We ran DFT (r2SCAN) on La migration by the interstitial mechanism in theta-Al2O3 [C2/m] (path: the lowest for long-range travel along one line, charge +3) (remark: a rival form or path lies close; it may have changed its form; not checked against measurements) and found that its hopping barrier for (001) biaxial strain of -2% is 1.835 eV.